DFT results

Compound; Space group; Case; Theory; Remark; Result
monoclinic ZrO2; #14; Ga_Zr, charge 0, spin 1/2, about C1 symmetry, nucleus: O with 3 Zr at 2.03 to 2.18 Å, 2.93 Å from the atom with the most spin; DD-PBE0 on HSE06 geometries; a lower, rearranged state exists; "isotropic hyperfine interaction with the oxygen-17 nucleus -3.87 MHz; ¹⁷O dipolar hyperfine coupling T (A∥ = a_iso + 2T) -4.77 MHz; electric quadrupole interaction constant eQV_zz/h of O-17 -0.98 MHz; N↑ − N↓ in the atom's Voronoi cell 0.026 electrons"
ordered Hf0.5Zr0.5O2; #7; Mg_Hf–W_Hf, polar orthorhombic phase, Hf and Zr in alternate (001) planes, charge -1, spin 1/2, about C1 symmetry, nucleus: O with 1 W at 2.06 Å, 2 Zr at 2.17 to 2.30 Å and 1 Hf at 2.29 Å, 2.06 Å from the atom with the most spin; DD-PBE0 on HSE06 geometries; -; "isotropic hyperfine interaction with the oxygen-17 nucleus 0.38 MHz; ¹⁷O dipolar hyperfine coupling T (A∥ = a_iso + 2T) -4.95 MHz; electric quadrupole interaction constant eQV_zz/h of O-17 -2.09 MHz; N↑ − N↓ in the atom's Voronoi cell 0.040 electrons"
HfO2; Pca21; Al on Hf's site next to Ti on Hf's site, charge 0, spin 1/2, about C1 symmetry, nucleus: O with 1 Al at 2.01 Å, 2 Hf at 2.05 to 2.17 Å and 1 O at 2.26 Å, 2.26 Å from the atom with the most spin; r2SCAN on HSE06 geometries; "a lower, rearranged state exists; the electron may be partly the host's own; in a test radical the isotropic part was over 25% off the all-electron value"; "isotropic hyperfine interaction with the oxygen-17 nucleus -66.5 MHz; ¹⁷O dipolar hyperfine coupling T (A∥ = a_iso + 2T) -41.0 MHz"
alpha-Al2O3; #167; Mg_Al–Zn_Al, charge -1, spin 1/2, about C1 symmetry, nucleus: O with 3 Al at 1.82 to 1.96 Å and 1 Mg at 2.09 Å, 2.73 Å from the atom with the most spin; r2SCAN on HSE06 geometries; "HSE06, which gave the structure, may spread the hole too far; in a test radical the isotropic part was over 25% off the all-electron value"; "isotropic hyperfine interaction with the oxygen-17 nucleus -10.2 MHz; ¹⁷O dipolar hyperfine coupling T (A∥ = a_iso + 2T) -11.5 MHz"
HfSiO4; #141; Sb_Hf, charge -2, spin 1/2, about D2d symmetry, nucleus: O with 1 Si at 1.61 Å and 1 Hf at 2.03 Å, 2.64 Å from the atom with the most spin, mean of 4 alike; HSE06; this charge is never the stable one; "isotropic hyperfine interaction with the oxygen-17 nucleus -93.0 MHz; ¹⁷O dipolar hyperfine coupling T (A∥ = a_iso + 2T) -8.73 MHz; electric quadrupole interaction constant eQV_zz/h of O-17 -4.00 MHz; EFG asymmetry parameter η 0.14; N↑ − N↓ in the atom's Voronoi cell 0.081 electrons; integrated s spin density inside the atomic PAW sphere 0.010 electrons"
beta-Ga2O3; C2/m; Ag on Ga's site, charge +1, spin 1/2, on the Ga site with 6 O at a mean 2.00 Å, about C1 symmetry, nucleus: O with 2 Ga at 1.87 to 2.00 Å and 1 Ag at 2.00 Å, 3.23 Å from the atom with the most spin; PBEsol on HSE06 geometries; -; "isotropic hyperfine interaction with the oxygen-17 nucleus -13.6 MHz; ¹⁷O dipolar hyperfine coupling T (A∥ = a_iso + 2T) -8.53 MHz; N↑ − N↓ in the atom's Voronoi cell 0.050 electrons"
MgO (magnesium oxide); #225; Ga_Mg–v_Mg, charge 0, spin 1/2, about Cs symmetry, nucleus: O with 6 Mg at 2.08 to 2.15 Å, 2.95 Å from the atom with the most spin; PBEsol on HSE06 geometries; HSE06, which gave the structure, may spread the hole too far; "isotropic hyperfine interaction with the oxygen-17 nucleus -0.70 MHz; ¹⁷O dipolar hyperfine coupling T (A∥ = a_iso + 2T) -4.63 MHz; electric quadrupole interaction constant eQV_zz/h of O-17 -0.58 MHz; N↑ − N↓ in the atom's Voronoi cell 0.028 electrons"
α-quartz SiO2; #154; Mg_Si–Sn_Si, charge -1, spin 1/2, about C1 symmetry, nucleus: O with 1 Si at 1.60 Å and 1 Mg at 1.91 Å, 2.31 Å from the atom with the most spin; PBEsol on HSE06 geometries; HSE06, which gave the structure, may spread the hole too far; "isotropic hyperfine interaction with the oxygen-17 nucleus -46.5 MHz; ¹⁷O dipolar hyperfine coupling T (A∥ = a_iso + 2T) -56.5 MHz; electric quadrupole interaction constant eQV_zz/h of O-17 -5.01 MHz; N↑ − N↓ in the atom's Voronoi cell 0.365 electrons"
rutile GeO2; #136; Ag_Ge, charge -1, spin 1, about D2h symmetry, nucleus: O with 3 Ge at 1.86 to 1.90 Å, 4.38 Å from the atom with the most spin, mean of 2 alike; r2SCAN on HSE06 geometries; in a test radical the isotropic part was over 25% off the all-electron value; "isotropic hyperfine interaction with the oxygen-17 nucleus -8.65 MHz; ¹⁷O dipolar hyperfine coupling T (A∥ = a_iso + 2T) -1.54 MHz"